Computed values

We ran GGA-PBEsol on a 2D form of Sn$_{2}$S$_{3}$Se and found that its ionization energy is 6.46 eV.
When a Sb-on-Sn substitution (site 1 of 2) in monoclinic Ge$_{3}$Sn$_{2}$SiN$_{8}$ (Pm) (1 out of 4) is calculated with r²SCAN, the a-axis length is 8.067 Å, the unit-cell edge length b is 3.159 Å, the unit cell dimension c is 8.018 Å, the average distance from the impurity site to the 4 nearest atoms is 2.059 Å and the volume change per atom is -0.917 %.